Computed values

Compound, System, Functional, Remark, "dTS(Al-C), breaking bond [angstrom]", q_Bader(ads) at the TS [e], Change in forward activation energy on including zero-point energy [eV]
"Al(CH3)2Cl* → Al(CH3)Cl* + CH3* over NiAl(110) terminated by Al and Ni, CH2CHCH2 precoverage 3.2 nm⁻²", supercell area of 0.94 nm², rev-vdW-DF2, "the barrier may be too high, as the path starts above the reactants' lowest state; the saddle has no imaginary mode on a rigid slab", 2.98, 0.15, 0.01